Simulation summary

At the PBE level, a sheet of BiSbSe3 shows a conduction band minimum below the vacuum level of 4.90 eV.
According to HSE03, a two-dimensional crystal of SnSe (under an in-plane biaxial strain of +2%) (remark: doubtful: the k-points may have missed a band edge, or a crossing of bands) has a conduction band minimum below the vacuum level of 3.38 eV.